We ran r²SCAN on an O vacancy with added 2 H near the interface of amorphous Al2O3 on amorphous SiO2 (1.7 Å into the amorphous SiO2 from interface 1) (remark: one site in one model; the passivant doesn't stay bonded at the defect; includes a wider rearrangement of the stack; an unsure charge correction; the same calculation in HSE06 missed its lab check) and found that its (+4/+2) charge transition level above the a-Al₂O₃ VBM is 0.69 eV.